1. NbP (P-6m2, No. 187): WC (remark: doubtful) DOS near EF (about ±0.2 eV) 0.261 states/eV per atom
2. PbAu2CO (Amm2, No. 38): DFT-PBEsol (remark: doubtful) DOS near EF (about ±0.2 eV) 0.327 states/eV per atom
3. B2 TiRh (Pm-3m): SCAN DOS near EF (about ±0.2 eV) 1.375 states/eV per atom, average Fermi velocity 3.577 10⁵ m/s
4. Sn2CuAg5 (Pmm2, No. 25): DFT-PBEsol DOS near EF (about ±0.2 eV) 0.289 states/eV per atom
5. rock-salt InTe: PBE+D3(BJ) DOS near EF (about ±0.2 eV) 0.470 states/eV per atom, average Fermi velocity 9.806 10⁵ m/s
6. ordered NiGe0.25Si0.75 (R3, No. 146): DFT-PBEsol DOS near EF (about ±0.2 eV) 0.345 states/eV per atom
7. ordered HgS0.5Te0.5 (P4/mmm, No. 123): DFT-PBE DOS near EF (about ±0.2 eV) 0.450 states/eV per atom, average Fermi velocity 6.868 10⁵ m/s
8. SnAl2BaO6 (P4/mmm, No. 123): DFT-r2SCAN DOS near EF (about ±0.2 eV) 0.067 states/eV per atom
9. Ba2Si3Ge (Imm2), +1.5% uniaxial strain along [010]: optB88-vdW DOS near EF (about ±0.2 eV) 0.328 states/eV per atom, strain-induced change in total energy 1.021 meV per atom, longitudinal stress in uniaxial tension (+) or compression (−) 0.811 GPa
10. Sc2IrLi (Fm-3m, No. 225): DFT-r2SCAN DOS near EF (about ±0.2 eV) 0.607 states/eV per atom, average Fermi velocity 4.095 10⁵ m/s
11. PbNiCoMn (F-43m, No. 216), lattice fixed to that of MnCoNiSn: DFT-r2SCAN DOS near EF (about ±0.2 eV) 0.260 states/eV per atom, average Fermi velocity 6.730 10⁵ m/s, spin polarization P close to the Fermi level 21.40 %, maximum atom-resolved spin moment 3.818 Bohr magnetons
12. ordered WTiSi1.5Ge0.5 (Pmm2, No. 25): DFT-PBE DOS near EF (about ±0.2 eV) 0.404 states/eV per atom